First-principles data

r2SCAN gives CsZn2AsH2 (No. 63) a 5p orbital population per Cs atom (occupied states) of 6.0, a band center ε_5p − E_VBM of occupied Cs states of -8.79 eV, a 3d orbital population per Zn atom (occupied states) of 10, a band center ε_3d − E_VBM of occupied Zn states of -6.97 eV, a 4s orbital population per As atom (occupied states) of 1.8 and a band center ε_4s − E_VBM of occupied As states of -9.57 eV. r2SCAN predicts that Au5ZnAl2 (No. 15) has a 5d orbital population per Au atom (occupied states) of 9.7, an occupied Au 5d band center relative to the Fermi level of -5.12 eV, a 3d orbital population per Zn atom (occupied states) of 10, an occupied Zn 3d band center relative to the Fermi level of -7.75 eV, a 3p orbital population per Al atom (occupied states) of 2.5 and an occupied Al 3p band center relative to the Fermi level of -4.27 eV. r2SCAN predicts that TiPd8Zn2 (Immm) has a 3d orbital population per Ti atom (occupied states) of 2.6, an occupied Ti 3d band center relative to the Fermi level of -2.64 eV, a 4d orbital population per Pd atom (occupied states) of 9.4, an occupied Pd 4d band center relative to the Fermi level of -2.73 eV, a 3d orbital population per Zn atom (occupied states) of 10 and an occupied Zn 3d band center relative to the Fermi level of -6.99 eV. r2SCAN gives LiSr4B3N6 (No. 229) a 2p orbital population per B atom (occupied states) of 1.6, a band center ε_2p − E_VBM of occupied B states of -3.14 eV, a 2p orbital population per N atom (occupied states) of 4.4 and a band center ε_2p − E_VBM of occupied N states of -2.27 eV. r2SCAN gives Sr8Ag3Au2 (No. 65) a 4d orbital population per Ag atom (occupied states) of 9.9, an occupied Ag 4d band center relative to the Fermi level of -5.09 eV, a 5d orbital population per Au atom (occupied states) of 9.9 and an occupied Au 5d band center relative to the Fermi level of -4.77 eV. r2SCAN gives Lu2Fe12P7 (No. 174) a 5d orbital population per Lu atom (occupied states) of 2.6, a 4f orbital population per Lu atom (occupied states) of 14, an occupied Lu 4f band center relative to the Fermi level of -4.82 eV, a 3d orbital population per Fe atom (occupied states) of 6.8, an occupied Fe 3d band center relative to the Fermi level of -2.68 eV and a 3p orbital population per P atom (occupied states) of 3.8. r2SCAN gives Na3Si17 (Fd-3m) a 3p orbital population per Si atom (occupied states) of 2.9 and an occupied Si 3p band center relative to the Fermi level of -4.45 eV. r2SCAN gives Ba3OsN3 (No. 176) a 5p orbital population per Ba atom (occupied states) of 6.0, a band center ε_5p − E_VBM of occupied Ba states of -13.70 eV, a 5d orbital population per Os atom (occupied states) of 5.9, a band center ε_5d − E_VBM of occupied Os states of -4.18 eV, a 2p orbital population per N atom (occupied states) of 4.3 and a band center ε_2p − E_VBM of occupied N states of -3.68 eV.